Simulation summary

trigonal Sn2Ti3S5Se5 in P3m1, at 4 GPa by r2SCAN+D3(BJ) => density of states within about 0.4 eV of the Fermi level 0.227 states/eV per atom
cubic HgZn3S4 in P-43m by PBEsol => volume 20.6 Å³/atom